Hf2GeSiO8 (I-4), +1% biaxial strain in the (001) plane
functional: DFT-r2SCAN
a-axis length: 4.827 Å
cell length c: 10.36 Å
density ρ: 8.057 g/cm^3
mean nearest-neighbour (NN) spacing: 1.790 Å
shortest Si–neighbor distance in the first coordination shell: 1.665 Å
distance from silicon to the furthest atom in its first coordination sphere: 1.665 Å

FeMo5 (C2/m, #12)
functional: MACE-MPA-0 (machine-learned potential)
remark: without LO-TO splitting
ω_max(Γ): 228 cm^-1

NbTiZr2Si4 (Pm, #6)
functional: LAK
remark: doubtful: it includes the strain energy of another functional's geometry
enthalpy of formation: -0.7 eV per atom

platinum(IV) selenide (R-3m, #166)
functional: DFT (LDA)
density of states within about 0.2 eV of the Fermi energy: 0.115 states/eV per atom
modulus of rigidity (Hill average): 22.51 GPa
VRH Young's modulus: 59.38 GPa
elastic stiffness coefficient c11: 142.0 GPa
elastic stiffness coefficient c12: 58.74 GPa